DFT results

r2SCAN+rVV10 predicts that Sc6SeTe8 (P3m1) has a volume of 29.5 Å³/atom.